Task: estimate the MACE-MPA-0 (machine-learned potential) result for the (100) surface of K3InBr4 (I4/mmm) (13.1 Å film).
Answer: surface formation energy 0.08 J/m^2

Task: estimate the HSE06 result for the (10-10) surface of SrZn2 (P63/mmc) (15.0 Å film).
Answer: electronic density of states near the Fermi level (within about 0.2 eV) 0.442 states/eV per atom

Task: estimate the r2SCAN+rVV10 result for the neutral germanium vacancy (V_Ge) (11-fold site) in Mn12Ge5 (R32, #155) (manganese-rich, 34 atoms/cell) (remark: doubtful: it includes the strain energy of another functional's geometry).
Answer: formation enthalpy 1.10 eV

Task: estimate the LDA result for Ti3SnC (100) (P4/mbm, #127) (11.8 Å thin film).
Answer: electronic density of states near the Fermi level (within about 0.2 eV) 1.061 states/eV per atom